Simulation summary

Ga7AlTe4Se4 (P3m1) was studied in MS1, where its computed widest band gap in the vicinity of the Fermi level equals 0.493 eV and its computed HOMO-LUMO energy gap ΔEHL equals 0.493 eV.

Within HSE, a neutral vacant arsenic site (Va(As)) (site 2 of 3) in monoclinic Al7As3InP5 (Cm) (32-atom simulation cell) (remark: doubtful: the k-mesh, or the interpolation on it, may be too coarse) is found to have a cell spin magnetic moment of 0.500 Bohr magnetons and a highest spin moment of any atom of 0.046 Bohr magnetons.

Germanium on the gallium site (Ge(Ga)) (site 2 of 2) in monoclinic Al3Ga2InSb6 (Cm) (site fraction 1/6) was studied in HSE (remark: doubtful: it includes the strain energy of another functional's geometry), where its energy of substitution equals 1.44 eV.

Within HSE, the (10-10) C14 TiZn2 surface (8.6 Å thick) is found to have an E_vac − EF of 4.07 eV.

Copper on the palladium site (Cu(Pd)) in tetragonal MgPd2Pt (P4/mmm) (site fraction 1/16) was studied in r²SCAN, where its energy of substitution equals 0.13 eV.

Within GGA-PBEsol, Mo2CoNiSi2 (R3m) is found to have an elastic constant C33 of 291.9 GPa, an elastic constant C44 of 68.49 GPa, a VRH Poisson's ratio of 0.360, a polycrystalline longitudinal sound velocity of 6.481 km s⁻¹, a polycrystalline transverse sound velocity of 3.027 km s⁻¹ and a θD from the mean sound velocity of 421.7 K.

Within HSEsol, a neutral Fe vacancy in NbFeB4 (P6/mmm) (24-atom cell) is found to have a density of states N(E) averaged over approximately EF ± 0.4 eV of 0.208 states/eV per atom.

Within PET-OMAD-S (machine-learned potential), monoclinic C6MoSi2Ta2W (Cm) is found to have a volume of 12.3 A^3/atom.

A neutral vacant silver site (Va(Ag)) (site 3 of 4) in monoclinic Ag5Al7 (Pm) (24-atom simulation cell) was studied in DFT-LDA, where its density of states N(E) averaged over approximately EF ± 0.4 eV equals 0.309 states/eV per atom.

Y3Rh2Ag (P4/mmm) was studied in MACE-MPA-0 (machine-learned potential), where its E_f equals -0.69 eV atom⁻¹.

trigonal NbS7SeW3 (P3m1) was studied in vdW-DF-cx, where its density of states N(E) averaged over approximately EF ± 0.4 eV equals 0.206 states/eV per atom.

trigonal Al6GaInN8 (P3m1) was studied in DFT-LDA (remark: doubtful: it includes the strain energy of another functional's geometry), where its E_f equals -1.33 eV atom⁻¹.